With EAM (force field), we obtain for Cu2Ni5 (C2/m, monoclinic) a Voigt–Reuss–Hill shear modulus of 80.75 GPa, an E_VRH of 208.2 GPa, a largest normal-mode wavenumber at the simulation cell's Brillouin-zone center of 288.8 cm-1, an isotropic Poisson ratio (VRH) of 0.289, a polycrystalline longitudinal sound velocity of 5.517 km s⁻¹ and a transverse elastic wave velocity in the polycrystal of 3.004 km s⁻¹. Calculations on AgInSTe (Cc) with hybrid DFT (HSE06) yield a computed band gap Eg of 1.16 eV. With rev-vdW-DF2, we obtain for the (001) facet of AlFeGe (P4/nmm, tetragonal) (21.9 Å film) a computed band gap Eg of 0.00 eV. With AM05, we obtain for BaBr2 (P31m, trigonal) a computed max. energy gap near EF of 3.847 eV and a computed HOMO-LUMO energy gap ΔEHL of 3.847 eV.